Computed values

AlIn₃Sc₂N₆ (Pmm2), O_{N} defect (site 4 of 6), 1 of 12 replaced; DFT-HSE06; substitution energy -1.64 eV
NbIrCo2 (P4/mmm), Fe substituting for Co, 1 in 16; DFT-PBEsol; substitution energy 0.20 eV
In4Sn5 (I4/mmm), Pb substituting for Sn (next to 8 In and 4 Sn), 1 in 15; DFT-r2SCAN; substitution energy -0.19 eV
AlScO₃ perovskite, Co_{Sc} defect, 1 of 8 replaced; DFT-r2SCAN; substitution energy 7.49 eV
HfS₃ (P2₁/m), Rh_{Hf} defect, 1 of 8 replaced; r²SCAN+rVV10; substitution energy 5.71 eV
Ti₃Nb₂HfC₆ (C2/m), Si_{C} defect (site 2 of 2), 1 of 18 replaced; OFR2 (remark: doubtful: it includes the strain energy of another functional's geometry); substitution energy 3.30 eV
Al₂SiO₅ (Pnnm), Pb_{Al} defect (5-fold site), 1 of 8 replaced; DFT-PBEsol (remark: doubtful: two programs disagree under PBEsol); substitution energy 7.99 eV
ordered Ta₀.₄Nb₀.₆Ru (P2/m), Hf_{Ta} defect, 1 of 6 replaced; MACE-MPA-0 (machine-learned potential); substitution energy -0.62 eV
La2IrPt3Ga4 (C222), In substituting for Ga (site 3 of 3), 1 in 12; rMS-RPBEl (remark: doubtful: it includes the strain energy of another functional's geometry); substitution energy 1.06 eV
Al₄Mo (Cm), Sn_{Al} defect (site 6 of 7), 1 of 24 replaced; DFT (LDA) (remark: doubtful: it includes the strain energy of another functional's geometry); substitution energy 0.72 eV
Pb₅Mg₃S₇Se (Cm), Te_{S} defect (site 7 of 7), 1 of 21 replaced; DFT-r2SCAN; substitution energy 0.98 eV
NiSi (Pmmn), Mo_{Ni} defect, 1 of 16 replaced; MACE-MPA-0 (machine-learned potential) (remark: doubtful); substitution energy 1.15 eV
Al₄Ni₂PtIr (Cm), Cu_{Ni} defect (next to 8 Al, 4 Ir, 1 Ni and 1 Pt), 1 of 8 replaced; SCAN+rVV10 (remark: doubtful: it includes the strain energy of another functional's geometry); substitution energy 0.65 eV
NiRh₄Ca₂B₄ (Fmmm), Hf_{Ca} defect, 1 of 8 replaced; DFT-HSE06; substitution energy 0.78 eV
ZnCu₂RuY₄ (R3̄m), Cd_{Cu} defect, 1 of 8 replaced; optB88-vdW (remark: doubtful: it includes the strain energy of another functional's geometry); substitution energy 0.03 eV
Sn₃AuBa₂ (Fmmm), Al_{Sn} defect (site 1 of 2), 1 of 12 replaced; vdW-DF2 (remark: doubtful: it includes the strain energy of another functional's geometry); substitution energy -0.21 eV